α-cristobalite SiO2(101) with 4.9 single silanols per nm², band of the O-H stretch of weakly hydrogen-bonded OH bonded to Si (the higher in wavenumber of 2 such; 2 modes per cell) at the reacting site before the step O-H* + SiMe2(NMe2)2 → O-SiMe2(NMe2)* + HNMe2, 1.6 nm² cell by r2SCAN+rVV10 (remark: such values missed their lab check in r2SCAN+rVV10; rough for a hydrogen-bonded group) => anharmonic wavenumber (Morse estimate) 3582 cm-1